Calculated properties

C_{F} in cubic calcium difluoride (CaF₂) in Fm3̄m, no. 225 was studied in r2SCAN (remark: the spin is unsure; this charge state isn't settled), where its local magnetic moment on the C atom in charge state +2, within its PAW sphere equals 0.48 Bohr magnetons, its local magnetic moment on the C atom in charge state +1, within its PAW sphere equals 0.91 Bohr magnetons, its local magnetic moment on the C atom in charge state -1, within its PAW sphere equals 0.79 Bohr magnetons and its local magnetic moment on the C atom in charge state -2, within its PAW sphere equals 0.37 Bohr magnetons.